Crystal, Space group, Functional, Result
Na2Si6O13, C2/c, DFT-r2SCAN, V/N 14.3 A^3/atom
AlSi2S, P-3m1, DFT-HSE06, theoretical VBM–CBM gap 1.06 eV